Calculated properties

Q: What does HSE06 give for LaBiTe in P4/nmm?
A: The calculated band gap with spin-orbit coupling is 0.00 eV.

Task: estimate the r²SCAN+rVV10 result for RuSe₄Ta in Pmn2₁.
Answer: calculated band gap with spin-orbit coupling 0.00 eV

Q: What does HSE06 give for Zn2AuTe3 in Cc?
A: The calculated band gap with spin-orbit coupling is 0.00 eV.

Task: estimate the HSE06 result for SnTe₃Y₄ in Cmmm.
Answer: calculated band gap with spin-orbit coupling 0.00 eV

Task: estimate the r²SCAN result for ordered Hf₀.₅Zr₄.₅Sn in P4/mmm.
Answer: calculated band gap with spin-orbit coupling 0.00 eV

Q: What does HSE06 give for Au₈GeSb₂ in C2/m?
A: The calculated band gap with spin-orbit coupling is 0.00 eV.

Q: What does r²SCAN give for AgHf₄N₃ in R-3m?
A: The calculated band gap with spin-orbit coupling is 0.00 eV.

Task: estimate the r²SCAN+rVV10 result for ErS₈Tb₃Tl₄ in R-3m (remark: 4f levels left out).
Answer: calculated band gap with spin-orbit coupling 1.57 eV

Task: estimate the r²SCAN result for HfMn₉Ta₂ in R-3m.
Answer: calculated band gap with spin-orbit coupling 0.00 eV

Task: estimate the r²SCAN result for K₄N₈TiU₃ in C2.
Answer: calculated band gap with spin-orbit coupling 0.39 eV

Task: estimate the r²SCAN result for BiCa₆Si₂ in Immm.
Answer: calculated band gap with spin-orbit coupling 0.00 eV

Task: estimate the r²SCAN result for Hf₂In₃Ir₂Zr in Amm2.
Answer: calculated band gap with spin-orbit coupling 0.00 eV

Task: estimate the r²SCAN result for Sc2RuAuC in P4/mmm.
Answer: calculated band gap with spin-orbit coupling 0.00 eV

Q: What does r²SCAN give for Ir₄MnRh in C2/m?
A: The calculated band gap with spin-orbit coupling is 0.00 eV.

Task: estimate the r²SCAN result for Mn₄TaV in F-43m.
Answer: calculated band gap with spin-orbit coupling 0.00 eV

Q: What does HSE06 give for Mg15ZnO16 in P4/mmm?
A: The calculated band gap with spin-orbit coupling is 6.08 eV.

Q: What does r²SCAN give for CaCuSb in P63/mmc?
A: The calculated band gap with spin-orbit coupling is 0.00 eV.

Q: What does HSE06 give for Ba2GaBiSb in Pmmn?
A: The calculated band gap with spin-orbit coupling is 0.00 eV.

Task: estimate the r²SCAN result for Ca₄Ga₃Ir in Pmm2.
Answer: calculated band gap with spin-orbit coupling 0.00 eV

Task: estimate the r²SCAN+rVV10 result for Na₃Pa₂Te₆Y in C2/m.
Answer: calculated band gap with spin-orbit coupling 0.00 eV

Task: estimate the r²SCAN result for ordered VW₀.₂Mo₀.₈ in P4/mmm.
Answer: calculated band gap with spin-orbit coupling 0.00 eV

Task: estimate the r²SCAN result for Au₄Cu₇Ge in P-1.
Answer: calculated band gap with spin-orbit coupling 0.00 eV

Q: What does r²SCAN give for Ti12Ga3Sb in Pmmm?
A: The calculated band gap with spin-orbit coupling is 0.00 eV.

Task: estimate the r²SCAN result for L21 Au₂InLa.
Answer: calculated band gap with spin-orbit coupling 0.00 eV